Calculated properties

crystal & space group & method & remark & enthalpy of mixing ΔH$_{mix}$ from the Imm2 end members Al$_{2}$S$_{3}$ and Al$_{2}$Se$_{3}$ [meV atom⁻¹] \\
\hline
Al2Se2S & P1 & SCAN & doubtful: it includes the strain energy of another functional's geometry & 5.315 \\
Al$_{2}$SeS$_{2}$ & Cc & rev-vdW-DF2 & doubtful: it includes the strain energy of another functional's geometry & 5.833 \\